Sr3MgIr2O9 [P-3m1] / r2SCAN / largest spin moment within a sphere: 0.79 μB